| formula | symmetry | system | theory | remark | result |
|---|---|---|---|---|---|
| V_O defect in the interface region of Si4O5N2 on Si(001) | - | 0.8 Å into the amorphous Si4O5N2 from interface 1, total charge 0, reaction: among the atoms of Si-Si + H2, a step that breaks H-H and forms Si-H and Si-H | HSE06 hybrid DFT | one path at one site in one model; a more direct path may be much lower; not checked against measurements | energy barrier from the initial state to the transition state 0.70 eV; activation energy for the reverse reaction, Ea,r 2.91 eV |
| clean Ru(0001) | - | reaction [C2H3O2]* + AlMe2(OiPr) → Me* + [C2H3O2]AlMe(OiPr)* (AlMe2(OiPr) = isopropoxodimethylaluminium) at a full inhibitor layer of acetic acid (bound by AcOH → C2H3O2* + ½ H2; 7.6 per nm²), less one molecule per cell,, cell footprint 1.57 nm², gas pressure set to 10 Pa | transition-state theory on rev-vdW-DF2//r2SCAN+rVV10 | not checked against measurements; with estimated vibrations | kB T² d ln k/dT for the reaction from the adsorbed state at 250 °C 0.49 eV; decadic logarithm of the rate coefficient in s⁻¹ for reaction out of the adsorbed state at 250 °C 8.4; log10 kr (reverse reaction, kr in s⁻¹) at 250 °C -0.2; log10 of the one-way (forward) rate per site in s⁻¹ at 250 °C, with no reverse reaction 0.1 |
| AlMe3 adsorbed on fluorinated bixbyite Y2O3(111), with 9.3 F per nm² | - | coverage 0.52 per nm², intact | rev-vdW-DF2//r2SCAN+rVV10 | not checked against measurements; one of several forms of this termination | adsorption energy relative to half a TMA dimer in the gas phase -1.36 eV |
| interstitial H in amorphous In-Ga-Zn oxide (In:Ga:Zn = 1:3:6) | - | 154-atom sample no. 5 | HSE06 (relaxed in HSE06) + transition-state theory with r2SCAN prefactors | a learned potential made the glass; the activation energy is too high, to judge by measurements | activation energy of the defect diffusion coefficient, charge +1, 100–400 °C 1.12 eV; base-10 logarithm of the diffusivity prefactor D0 in cm²/s in the +1 charge state, 100–400 °C -2.2 |
| underdense amorphous InGaZnO4 of density 4.75 g/cm³ | - | O atom (bonded to 3 In; 3.43 Å from the defect) at interstitial H (charge -1; as H on metal; nearest metals In at 1.8 Å, Ga at 3.0 Å, Ga at 3.0 Å, In at 3.0 Å and Zn at 3.1 Å) | HSE06 on r2SCAN geometries | such values missed their lab check; a learned potential made the glass; usually not the lowest form at this charge | nuclear quadrupole coupling constant C_Q of ¹⁷O 5.31 MHz |
| Pt-Al compound PtAl | P213 | 0.2 at% Pt above stoichiometry | RPBE + transition-state theory with r2SCAN vibrations | the same calculation in r2SCAN missed its lab check on diffusion in compounds; a lower path may exist | Arrhenius activation energy of the mass-transport diffusion coefficient of complete formula units (not a tracer coefficient) at 300 °C 1.68 eV; log10 of the mass-transport (not tracer) diffusion coefficient of whole formula units in cm²/s at 100 °C -27.0; log10 of the mass-transport (not tracer) diffusion coefficient of whole formula units in cm²/s at 300 °C -19.1; log10 of the mass-transport (not tracer) diffusion coefficient of whole formula units in cm²/s at 400 °C -16.9 |
| 3C-silicon carbide | F-43m | Co_i migration, path: the lowest for long-range travel, charge 0 | r2SCAN meta-GGA | not checked against measurements | activation barrier for hopping 2.54 eV; pressure derivative of the migration barrier, dE_m/dP 4.6 Å³; biaxial strain sensitivity of the activation energy for migration, (001) plane, tension positive, signed minimum over orientations -147 meV/%; strain derivative of the migration barrier for biaxial strain in the (001) plane (tensile positive), maximum over orientations -59 meV/%; minimum strain derivative of the migration barrier over orientations, uniaxial stress along [110] (tensile strain positive) -115 meV/%; maximum strain derivative of the migration barrier over orientations, uniaxial stress along [110] (tensile strain positive) 22 meV/% |
| gas-phase electron-impact dissociative ionization e + MoF(OH) → MoF⁺ + OH + 2e | - | - | B2GP-PLYP-D3(BJ)//ωB97X-D3(BJ) | not checked against measurements | thermodynamic energy threshold E_thr at 0 K 12.14 eV |